First-principles data

At the r2SCAN+U level, NiMgB₈O₁₄ in Amm2 (temperature: 300) shows a share of the heat-carrying phonons' scattering that is by four-phonon collisions at 300 K by the Boltzmann equation in r2SCAN+U of 2.7 % and a free path beyond which half of the heat is carried at 300 K by the Boltzmann equation in r2SCAN+U of 142.2 nm.

According to DFT-r2SCAN, HfP₂O₆ in P2₁ has a bulk modulus of 55 GPa.

According to DFT-r2SCAN, Zn₉Cu₂Ba(210) surface in I4₁/amd has a surface energy of 1.02 J/m2.

As measured, VInO4 (phase not stated) has a density of 4.61 g/cm³ (crystalline phase). At the DFT-HSE06 level, wolframite-type VInO₄ shows a theoretical least direct gap of 3.13 eV, a density of 5.83 g/cm³ and an energy above competing phases of 104 meV/atom.

At the DFT-r2SCAN level, Pt₄Pd₃Ti in I4/mmm shows a ratio of the second-greatest to the greatest of the three principal plasma energies of 1, a share of sunlight that a flat surface absorbs of 29 %, a transmittance of daylight through a film 10 nm thick of 15 %, a plasmonic quality −ε1/ε2 at 800 nm of 0.46, a reflectance at 800 nm of 75 % and a contrast of the reflectance between polarisations at 800 nm of 2 points.

At the DFT-r2SCAN level, Hf₂N(101) surface in P4₂/mnm shows a surface energy of 2.56 J/m2.

According to Boltzmann equation in r2SCAN+U, with Mg's mass set to 65.4, Ta₃MgCu₄O₁₂ in R3 (temperature: 300, mass of: Mg, mass: 65.4) (remark: without scattering by spins) has a lattice thermal conductivity along b at 300 K by the Boltzmann equation in r2SCAN+U, with one element's mass changed of 4.45 W/(m K) and a lattice thermal conductivity along c at 300 K by the Boltzmann equation in r2SCAN+U, with one element's mass changed of 4.65 W/(m K).

According to DFT-r2SCAN, MgZn4Be3Te8 in P-4 has a net magnetic moment of 0.00 μB/atom.

At the DFT-r2SCAN level, La₁₀PbS₁₆ in P4̄ shows a theoretical band gap with spin-orbit coupling of 2.09 eV.

According to r2SCAN+rVV10, CdSb2 in P21/c has a lattice thermal conductivity along a at 300 K by the Boltzmann equation in r2SCAN of 2.41 W/(m K), a lattice thermal conductivity along b at 300 K by the Boltzmann equation in r2SCAN of 2.17 W/(m K), a lattice thermal conductivity along c at 300 K by the Boltzmann equation in r2SCAN of 3.22 W/(m K), a free path beyond which half of the heat is carried at 300 K by the Boltzmann equation in r2SCAN of 119.7 nm, a mean lattice thermal conductivity with one isotope of each element at 300 K by the Boltzmann equation in r2SCAN of 2.59 W/(m K) and a share of the heat-carrying phonons' scattering that is by four-phonon collisions at 300 K by the Boltzmann equation in r2SCAN of 16.0 %.

According to DFT-HSE06, TaDyPbRaO₆ in P2₁/c (remark: 4f levels left out) has a theoretical least direct gap of 4.99 eV.

According to Boltzmann equation in r2SCAN+rVV10, with Rb's mass set to 132.9, SnRb₂Te₄ in Pnma (temperature: 300, mass of: Rb, mass: 132.9) has a share of the lattice thermal conductivity that is tunnelling between modes at 300 K by the Boltzmann equation in r2SCAN, with one element's mass changed of 38.27 %, a share of the heat-carrying phonons' scattering that is by four-phonon collisions at 300 K by the Boltzmann equation in r2SCAN, with one element's mass changed of 16.9 %, a free path beyond which half of the heat is carried at 300 K by the Boltzmann equation in r2SCAN, with one element's mass changed of 6.6 nm, a lattice thermal conductivity along a at 300 K by the Boltzmann equation in r2SCAN, with one element's mass changed of 0.23 W/(m K), a lattice thermal conductivity along b at 300 K by the Boltzmann equation in r2SCAN, with one element's mass changed of 0.32 W/(m K) and a lattice thermal conductivity along c at 300 K by the Boltzmann equation in r2SCAN, with one element's mass changed of 0.28 W/(m K).

According to DFT-r2SCAN, YRhB₂O₆ in R3̄ has a density of 4.93 g/cm³, an energy above competing phases of 32 meV/atom and a cohesive energy of 6.43 eV/atom.

At the r2SCANh level, SrCN₂ in C2/m shows a theoretical least direct gap of 5.48 eV, a theoretical band gap with spin-orbit coupling of 4.83 eV, a density of 3.23 g/cm³ and an energy above competing phases of -415 meV/atom.

At the DFT-r2SCAN level, Ag2V2Te3 in P63/mmc shows a largest atomic moment of 2.61 μB, a magnetisation of 0.00 T and a lead of parallel spins over the best other order of -97 meV per magnetic atom.

According to DFT-HSE06, Sr4Mg2B3C9O15N9 in R3 has a net magnetic moment of 0.00 μB/atom.